Simulation summary

1. MgSe (P42/mnm, tetragonal), +0.8% biaxial strain in the (100) plane: r2SCAN meta-GGA (remark: doubtful: two programs disagree under PBEsol) out-of-plane strain ε_⊥ for the (100) orientation -1.553 %
2. CaCdCu4O6 (Pmm2, orthorhombic), +1.5% biaxial strain in the (100) plane: r2SCAN meta-GGA out-of-plane strain ε_⊥ for the (100) orientation -0.865 %